Calculated properties

- Al3CoAg in R3m, No. 160: GGA-PBE DOS within ~0.2 eV of E_F 0.654 states/eV per atom, spin polarization near the Fermi level -34.01 %, maximum site-projected spin moment 1.067 μB, direction-averaged ω_p 6.138 eV, ħω_p,ab 6.169 eV, c-axis Drude plasma frequency 6.076 eV
- PbSiCSn in Pmm2: rev-vdW-DF2 ΔE_f 0.38 eV atom⁻¹
- orthorhombic BaCl2, -0.75% biaxial strain in the (100) plane: HSE06@PBE computed E_g (direct) 6.282 eV
- ordered Zr0.5Ti0.5O2 in I-4m2, No. 119: GGA-PBE cell length a 3.919 Å, unit-cell parameter c 10.26 Å, ρ 4.278 g/cc, mean NN distance 1.999 Å, minimum distance from Zr to its nearest neighbors 2.043 Å, maximum distance from Zr to its first-shell neighbors 2.188 Å [lab value: Zr0.5Ti0.5O2 (orthorhombic, Pbcn): density = 5.15 g/cm³ (theoretical density from unit cell)]